Simulation summary

compound & space group & case & theory & remark & result \\
\hline
Ag$_4$GeSb$_3$Te$_8$ & R-3m & $\mathrm{V_{Ag}}^{0}$ center (site 2 of 2), 32 atoms/cell & r2SCAN & - & DOS near E$_F$ (about ±0.4 eV) 0.326 states/eV per atom \\
LaAg$_5$ & F-43m & - & r2SCAN & - & unit-cell edge length a 7.890 angstrom \\
Mg$_2$YSi$_2$ & P2/m & - & r2SCAN & - & unit-cell edge length a 4.179 angstrom; lattice constant b 4.165 angstrom; lattice parameter c 5.772 angstrom \\
NbPtPd$_4$ & Cmmm & $\mathrm{V_{Nb}}^{0}$ center, 36 atoms/cell & r2SCAN & doubtful: the average over energy may be far from the value at the Fermi level itself, and can even change the other way & DOS near E$_F$ (about ±0.4 eV) 0.705 states/eV per atom \\
Sr3LaTaAl3O12 & Amm2 & neutral O vacancy (site 6 of 7), 40-atom cell, from the pure elements & r2SCAN & - & formation energy 0.30 eV \\
Cu$_2$SiSeTe$_2$ & Cmc2$_1$ & - & PBEsol & - & Debye temperature from elastic constants 251.4 K \\
monoclinic Cu2ZnGeS2Te2 & C2 & - & PBEsol & - & theoretical HOMO-LUMO energy gap ΔE$_{HL}$ 0.136 eV \\
Ti2RuAl3 & P63/mmc & - & MACE-MPA-0 (machine-learned potential) & - & min. optical phonon freq. at Γ (imag. as negative) 47.04 cm⁻¹ \\
Sr4IrS6 & R-3c & - & LAK & doubtful: the average over energy may be far from the value at the Fermi level itself, and can even change the other way & DOS near E$_F$ (about ±0.4 eV) 0.577 states/eV per atom \\
WMo$_2$SnS$_8$ & P3m1 & $\mathrm{O_{i}}^{0}$ center, pure-element reservoirs, 36-atom supercell & MS0 & doubtful: it includes the strain energy of another functional's geometry & formation energy -0.41 eV \\
Tm$_2$Si$_2$O$_7$ & C2/m & - & PBEsol & not the ground state & closest atom–atom distance 1.634 angstrom \\
Ca$_6$Sn$_2$NF & I4/mmm & $\mathrm{Ge_{Sn}}$ center, 1 of 6 replaced & r2SCAN & - & theoretical largest eigenvalue gap in the neighborhood of the Fermi level 0.385 eV; theoretical HOMO-LUMO energy gap ΔE$_{HL}$ 0.385 eV \\
Fr$_3$IrF$_6$ & Fm-3m & - & r2SCAN & - & formation energy per atom -2.44 eV atom⁻¹ \\
Hf$_3$Zn$_2$ (101) & P4/mmm & 6.3 Å slab & PBEsol & - & work function φ 4.21 eV \\
MnGa$_2$S$_2$Se$_2$ & C2 & - & r2SCAN & - & highest spin moment of any atom 4.367 Bohr magnetons \\
ordered W$_{0.2}$Mo$_{0.8}$Se$_2$ & Cm & two-dimensional crystal, 2 layers thick & r²SCAN+SOC & doubtful & VBM depth below vacuum 5.28 eV \\